Simulation summary

Task: estimate the BLYP result for TiSn<sub>2</sub>GeO<sub>8</sub> [P-1, No. 2].
Answer: computed bandgap energy 1.89 eV

Q: What does LAK give for TiAl3 [C2/m]?
A: The computed bandgap energy is 0.00 eV.
As measured, TiAl3 (phase not stated) has a band gap of 0 eV (metallic, no gap).

Task: estimate the LDA result for WMoS<sub>2</sub>Te<sub>2</sub> [P-6m2, No. 187] (-3% uniaxial strain along [1-100]).
Answer: computed bandgap energy 0.00 eV

Q: What does rSCAN give for CdSO₄ (cadmium sulfate) [F-43m] (under an applied pressure of 1.5 GPa)?
A: The computed bandgap energy is 4.10 eV.

Q: What does GFN1-xTB (tight binding) give for W<sub>4</sub>SeS<sub>7</sub> [Cm, No. 8]?
A: The computed bandgap energy is 1.94 eV.

Task: estimate the PBEsol result for a sheet of Al<sub>2</sub>TeSe (on the lattice of Ga2TeSe).
Answer: computed bandgap energy 1.72 eV

Q: What does HSE06@PBE give for HfMoO5 [C2/m] (-1.6% uniaxial strain along [100])?
A: The computed bandgap energy is 3.74 eV.

Task: estimate the r2SCANh result for InGaTe<sub>2</sub> [P-6m2, No. 187] (-0.8% biaxial strain in the (0001) plane).
Answer: computed bandgap energy 0.86 eV

Task: estimate the PBEsol result for Zr<sub>6</sub>NbGeO<sub>16</sub> [C2, No. 5].
Answer: computed bandgap energy 0.00 eV

Task: estimate the WC result for rutile WO2 [P42/mnm] (on the lattice of IrO2).
Answer: computed bandgap energy 0.00 eV

Q: What does GLLB-SC give for PbAl2ZrO6 [Imm2] (-4.5% biaxial strain in the (010) plane)?
A: The computed bandgap energy is 4.18 eV.

Q: What does mBJ give for Mg<sub>2</sub>ZnO<sub>3</sub> [P3m1, No. 156] (-2.4% biaxial strain in the (0001) plane, other dimensions held)?
A: The computed bandgap energy is 3.84 eV.

Task: estimate the PBE result for NiFe [P4/mmm, No. 123] (+4.5% shear strain between [001] and [110]).
Answer: computed bandgap energy 0.00 eV

Task: estimate the HSE06 result for a sheet of CuCl (copper(I) chloride).
Answer: computed bandgap energy 3.31 eV

Task: estimate the r2SCAN+rVV10 result for Sn<sub>2</sub>SSe [Amm2, No. 38].
Answer: computed bandgap energy 0.43 eV

Task: estimate the GW (G₀W₀@PBE) result for AlN (aluminum nitride) (-4.5% uniaxial strain along [11-20]).
Answer: computed bandgap energy 5.78 eV
Experimentally, unstrained AlN (P63mc) has a band gap of 6.28 eV.